Computed values

According to PET-OMat-S+D3(BJ) (machine-learned potential), Li-site Zn (Zn_Li) (site 2 of 3) in rhombohedral Li7O6Ta (space group R3) (1 in 14) has a substitution energy E_sub of 3.78 eV.
At the SOGGA11 level, Ga substituting for Si in Cu2FeSiS4 (space group Pmn21) (1 in 4) shows a net μ_spin per cell of 16.92 μB and a maximum local spin moment of 3.254 μB.